Computed values

According to r²SCAN+U+rVV10, rhombohedral HgMnCl6 [No. 166] has a distance to the next valence band of its spin of 0.00 eV.

At the r²SCAN+U+rVV10 level, monoclinic Fe2RuI8 [No. 12] shows a distance to the next valence band of its spin of 0.20 eV.

According to DFT-r2SCAN, monoclinic Ag2RuF6 [No. 12] has a distance to the next valence band of its spin of 0.58 eV.

According to DFT-r2SCAN, ZnCr2Se2S2 [F-43m] has a distance to the next valence band of its spin of 0.00 eV.

At the r²SCAN+U level, monoclinic VP2O7 [No. 14] shows a distance to the next valence band of its spin of 0.00 eV.

At the r²SCAN+rVV10 level, monoclinic CsAgOsCl6 [No. 5] shows a distance to the next valence band of its spin of 0.02 eV.

At the r²SCAN+U level, Mn2ScTaO6 [P21/c] shows a distance to the next valence band of its spin of 0.03 eV.

At the r²SCAN+rVV10 level, C14H18Cl2CrN2 [P-1] shows a distance to the next valence band of its spin of 0.06 eV and a distance to the valence top of the other spin of 1.40 eV.

At the DFT-r2SCAN level, BaPdCm2O5 [P4/mbm] shows a distance to the next valence band of its spin of 0.00 eV.

According to r²SCAN+rVV10, NaCa2PuBr8 [P2/m] has a distance to the next valence band of its spin of 0.04 eV and a distance to the valence top of the other spin of 1.20 eV.

According to r²SCAN+rVV10, monoclinic In3PaBr7 [No. 8] has a distance to the next valence band of its spin of 0.84 eV and a distance to the valence top of the other spin of 0.85 eV.

According to DFT-r2SCAN, cubic Cs2NaAmF6 [No. 225] has a distance to the next valence band of its spin of 0.00 eV.